Formula & Space group & System & Theory & Remark & Substitution energy [eV] \\
\hline
Ca₂GaAl₂ & C2/m & Zn_Ga, 1 in 6 & rMS-RPBEl & doubtful: it includes the strain energy of another functional's geometry & 0.50 \\
Mg₃Y₃AgCuZn & P3 & Al_Zn, 1 in 6 & r2SCAN & - & -0.15 \\